When Ge on Ga's site next to Mn on Ga's site in wurtzite GaN (space group P63mc) (charge +1, spin 2, about C1 symmetry, nucleus: Ga with 4 N at 1.93 to 1.98 Å, 3.18 Å from the atom with the most spin) is calculated with PBEsol on HSE06 geometries (remark: the isotropic part lacks core polarization), the isotropic ⁶⁹Ga hyperfine coupling a is 20.9 MHz and the axial ⁶⁹Ga hyperfine coupling b (A∥ = a + 2b) is 1.17 MHz.